Computed values

[r²SCAN] Cr1 I1 S1 (No. 131): max. atomic moment = 2.86 μ_B, volume magnetization μ0M = 0.47 T, energy gain of the FM state over the most stable alternative spin configuration = 8 meV per magnetic atom
[r²SCAN] CaLaMg2 (P4/mmm) (remark: the magnetic order is undecided): max. atomic moment = 0.16 μ_B, volume magnetization μ0M = 0.04 T, abs(P(EF)) = 1 %, energy gain of the FM state over the most stable alternative spin configuration = 0.0 meV per magnetic atom